Task: estimate the r²SCAN result for Mn2FeGe5 in P-4n2 (at 600 K).
Answer: heat-carrier mean free path (median) 7.6 nm, median group velocity v_g of the heat carriers 2.5 km s⁻¹ and median lifetime of heat-carrying phonons 2.3 ps